DFT results

Crystal & Space group & Theory & Result \\
\hline
Bi$_4$SrSi$_3$O$_{13}$ & P6$_3$, No. 173 & DFT (r2SCAN) & polaron effective mass m*$_p$ (electron) 10 m_e \\
TaDy$_3$O$_7$ & C222$_1$, No. 20 & DFT (r2SCAN) & polaron effective mass m*$_p$ (electron) 3.8 m_e \\
brannerite-type magnesium metavanadate & - & DFT (r2SCAN) & polaron effective mass m*$_p$ (electron) 9.6 m_e \\
PtAgF$_5$ & C2/c, No. 15 & DFT (r2SCAN) & polaron effective mass m*$_p$ (electron) 9.8 m_e \\
(C$_4$H$_{10}$N$_2$)(C$_6$H$_6$O$_2$) & P-1, No. 2 & r2SCAN+rVV10 and r2SCAN & polaron effective mass m*$_p$ (electron) 6.7 m_e \\
dysprosium titanate & Fd-3m, No. 227 & DFT (r2SCAN) & polaron effective mass m*$_p$ (electron) 2.2 m_e \\
YSc(BO3)2 & R-3 & DFT (r2SCAN) & polaron effective mass m*$_p$ (electron) 5.9 m_e \\
TiZr$_3$Sr$_4$O$_{12}$ & P-1, No. 2 & DFT (r2SCAN) & polaron effective mass m*$_p$ (electron) 2.7 m_e \\
La3BiS6 & R-3 & r2SCAN+rVV10 and r2SCAN & polaron effective mass m*$_p$ (electron) 2.4 m_e; polaron effective mass m$_p$* (holes) 1.9 m_e \\
Zn$_4$Dy$_8$Ba$_5$O$_{21}$ & I4/m, No. 87 & DFT (r2SCAN) & polaron effective mass m*$_p$ (electron) 8.1 m_e \\
β-niobium oxynitride & - & DFT (r2SCAN) & polaron effective mass m*$_p$ (electron) 1.8 m_e; polaron effective mass m$_p$* (holes) 2.2 m_e \\
palladium pyrophosphate & C2/c, No. 15 & DFT (r2SCAN) & polaron effective mass m*$_p$ (electron) 2.0 m_e \\
In$_2$CdGeN$_4$ & I-42m, No. 121 & DFT (r2SCAN) & polaron effective mass m*$_p$ (electron) 0.081 m_e \\
SnICl & Pnma, No. 62 & r2SCAN+rVV10 and r2SCAN & polaron effective mass m*$_p$ (electron) 1.4 m_e \\
LiCa2SiN3 & P21/c & DFT (r2SCAN) & polaron effective mass m*$_p$ (electron) 3.6 m_e \\
CaAl2Sb2O7 & R32 & DFT (r2SCAN) & polaron effective mass m*$_p$ (electron) 2.8 m_e; polaron effective mass m$_p$* (holes) 7.1 m_e \\